Simulation summary

* HfO2 (Pca21), In on Hf's site, net spin 2 μB at charge +1 and 1 μB at charge 0: DD-r2SCAN (remark: the same atoms are lower as another defect; the host itself traps this carrier about as well) (+/0) thermodynamic transition level above the valence band edge 0.92 eV, (+/0) thermodynamic transition level below the conduction band edge 5.95 eV
* α-Bi2Se3, Co dopant on a Bi site: r2SCAN+rVV10 with HSE06 band edges (remark: spin-orbit coupling matters here, and is left out; less sure for a partly filled d or f shell; this method missed its lab check) (0/−) thermodynamic transition level above the valence band edge 0.06 eV, (0/−) thermodynamic transition level below the conduction band edge 0.75 eV
* 4H-SiC (P63mc), interstitial Ru, net spin 1 μB at charge +1 and 0 μB at charge 0, in a metastable form at charge +1: HSE (remark: one charge is never the lowest (negative U)) (+/0) thermodynamic transition level above the valence band edge 1.50 eV, (+/0) thermodynamic transition level below the conduction band edge 1.64 eV
* interstitially incorporated Ir in amorphous Si2N2O, energetically preferred site of each cell, arithmetic mean over cells: PBEsol on r2SCAN geometries (remark: not checked against measurements; a learned potential made the glass; the guest binds to a flaw of the glass in some cells; this method may prefer other sites; inside a band) (2+/+) thermodynamic transition level above the valence band edge -0.24 eV
* ZrHfO4 (P2_1), Pb dopant on a Hf site, ordered alloy: HSE (remark: spin-orbit coupling matters here, and is left out; the host's gap may be too narrow) (0/2−) thermodynamic transition level above the valence band edge 3.04 eV, (0/2−) thermodynamic transition level below the conduction band edge 2.70 eV
* Al8SbAs7 (F-43m), Cr on Al's site, an ordered alloy, on the 16e site with 3 As + 1 Sb neighbours at a mean 2.49 Å: DD-RSH-CAM (remark: may be too deep; less sure for a partly filled d or f shell; this method missed its lab check) (0/−) thermodynamic transition level above the valence band edge 0.81 eV, (0/−) thermodynamic transition level below the conduction band edge 0.97 eV
* ZnTe, Bi dopant on a Zn site, lowest formation energy configuration for each q: r²SCAN (remark: not checked against measurements) (0/−) thermodynamic transition level above the valence band edge 1.50 eV, linear pressure coefficient of ε(0/-1) − E_VBM 14 meV/GPa, pressure coefficient of the (0/-1) transition level relative to the conduction band, as depth below the CBM 87 meV/GPa
* rhombohedral TiBaO3, Fe dopant on a Ti site: DD-RSH-CAM (remark: less sure for a partly filled d or f shell; the carriers may be the host's own; a charge may not be stable; this method missed its lab check) (4+/+) thermodynamic transition level above the valence band edge 0.97 eV, (4+/+) thermodynamic transition level below the conduction band edge 4.22 eV
* InP, Ta dopant on an In site, lowest formation energy configuration for each q: DD-r2SCAN (2+/+) thermodynamic transition level above the valence band edge 0.56 eV, linear pressure coefficient of ε(+2/+1) − E_VBM -22 meV/GPa, pressure coefficient of the (+2/+1) transition level relative to the conduction band, as depth below the CBM 110 meV/GPa
* h-BN (P6_3/mmc), B-on-N antisite, net spin moment: 1 μB for charge -1, 0 μB for charge -2: r²SCAN (remark: this method missed its lab check) (−/2−) thermodynamic transition level above the valence band edge 4.08 eV, (−/2−) thermodynamic transition level below the conduction band edge 0.70 eV
* AlGa7As8 (F-43m), Si dopant on a Ga site, ordered alloy, Wyckoff position 4a, coordinated by 4 As at an average distance of 2.46 Å: DD-RSH-CAM (remark: spin-orbit coupling matters here, and is left out; a less sure level; may be too deep; this method missed its lab check) (+/0) thermodynamic transition level above the valence band edge 1.66 eV, (+/0) thermodynamic transition level below the conduction band edge 0.05 eV
* rutile SnO2 (P4_2/mnm), defect pair of a Ga dopant on a Sn site and an In dopant on a Sn site, lowest formation energy configuration for each q: r²SCAN (remark: the pair may not be bound; not checked against measurements) (−/2−) thermodynamic transition level above the valence band edge 0.54 eV, linear pressure coefficient of ε(-1/-2) − E_VBM 4 meV/GPa, pressure coefficient of the (-1/-2) transition level relative to the conduction band, as depth below the CBM 49 meV/GPa
* beta-Ga2O3 (C2/m), defect pair of a Li dopant on a Ga site and a Sn dopant on a Ga site, lowest formation energy configuration for each q: HSE (remark: not checked against measurements) (0/−) thermodynamic transition level above the valence band edge 1.18 eV, linear pressure coefficient of ε(0/-1) − E_VBM -1 meV/GPa, pressure coefficient of the (0/-1) transition level relative to the conduction band, as depth below the CBM 47 meV/GPa
* an extra Co atom in silicon-rich hydrogenated amorphous silicon nitride (SiN:H) with 13% H, mean over cells' lowest sites: HSE06 on r2SCAN geometries (remark: not checked against measurements; the glass is a bond-switching model; this method may prefer other sites; charge or spin leaves the guest in some cells) (2+/+) thermodynamic transition level above the valence band edge 0.12 eV
* Al7BN8 (Cm), Re dopant on a B site, ordered alloy: G0W0 from r2SCAN + r2SCAN relaxation energies (remark: spin-orbit coupling matters here, and is left out; less sure for a partly filled d or f shell; the host's gap may be too narrow; not converged with the cell's size; not checked against measurements) (+/0) thermodynamic transition level above the valence band edge 3.27 eV, (0/−) thermodynamic transition level above the valence band edge 4.36 eV
* CaF2 (Fm-3m), Au interstitial: DD-RSH-CAM (remark: a lower state may be missing; the guest may have taken a host atom's site; spin-orbit coupling matters here, and is left out; less sure for a partly filled d or f shell; the carriers may be the host's own; a charge may not be stable; the host's gap may be too wide; this method missed its lab check) (3+/2+) thermodynamic transition level above the valence band edge 4.26 eV, (3+/2+) thermodynamic transition level below the conduction band edge 9.08 eV
* hafnon (HfSiO4), Bi dopant on a Si site: G0W0 from r2SCAN + r2SCAN relaxation energies (remark: spin-orbit coupling matters here, and is left out; an unsure finite-size correction; may be too deep; the carriers may be the host's own; a charge may not be stable; the host's gap may be too narrow; not converged with the cell's size; not checked against measurements) (3−/4−) thermodynamic transition level above the valence band edge 7.20 eV, (4−/5−) thermodynamic transition level above the valence band edge 7.12 eV
* ferroelectric NbLiO3, Rh dopant on a Li site: G0W0 from r2SCAN + r2SCAN relaxation energies (remark: less sure for a partly filled d or f shell; the host's gap is unsure; not converged with the cell's size; not checked against measurements) (3+/2+) thermodynamic transition level above the valence band edge 1.78 eV
* C (Fd-3m), Pt at a substitutional site, net spin moment: 3 μB for charge -1, 2 μB for charge -2: HSE (−/2−) thermodynamic transition level above the valence band edge 5.24 eV, (−/2−) thermodynamic transition level below the conduction band edge 0.05 eV
* Si, defect pair of Te at a substitutional site and the C interstitial, net spin moment: 0 μB for charge +2, 1 μB for charge +1: HSE (2+/+) thermodynamic transition level above the valence band edge 0.36 eV, (2+/+) thermodynamic transition level below the conduction band edge 0.78 eV
* α-Al2O3 (R-3c), W on Al's site, net spin 3 μB at charge 0 and 2 μB at charge -1: r²SCAN (remark: a lower state was found; this method missed its lab check) (0/−) thermodynamic transition level above the valence band edge 6.36 eV, (0/−) thermodynamic transition level below the conduction band edge 0.79 eV
* substitutional Ti on the W site of freestanding single-layer Janus WSSe (2H phase): HSE (remark: such values missed their lab check) (0/−) thermodynamic transition level above the valence band edge 0.85 eV, (0/−) thermodynamic transition level below the conduction band edge 1.39 eV, ε(0/-1) vs. vacuum -4.96 eV, (−/2−) thermodynamic transition level above the valence band edge 1.81 eV, (−/2−) thermodynamic transition level below the conduction band edge 0.43 eV, ε(-1/-2) vs. vacuum -4.01 eV
* hexagonal La2O3 (P-3m1), B dopant on a La site: r2SCAN with HSE06 band edges (remark: r2SCAN misplaces the host's 4f levels; the host's gap may be too narrow; the carriers probably lie mostly on the host's atoms) (0/−) thermodynamic transition level above the valence band edge 4.68 eV, (0/−) thermodynamic transition level below the conduction band edge 0.60 eV
* Ta-for-Hf substitution in a freestanding 1T-phase HfS2 monolayer: r2SCAN+rVV10 (remark: depends on the cell's size; such values missed their lab check) (0/−) thermodynamic transition level above the valence band edge 1.64 eV, (0/−) thermodynamic transition level below the conduction band edge -0.01 eV, ε(0/-1) vs. vacuum -5.07 eV